DFT results

Compound & Space group & Method & Result \\
\hline
rhombohedral Sc$_{2}$MgO & R$\bar{3}$m & r2SCAN meta-GGA & magnetic moment per atom 0.00 μB per atom \\
hexagonal Na$_{3}$P & - & phonons at Γ and the response to a field (r2SCAN) & static dielectric constant ε$_{s}$ (AMSET input) 12.3; ħω_po 29 meV \\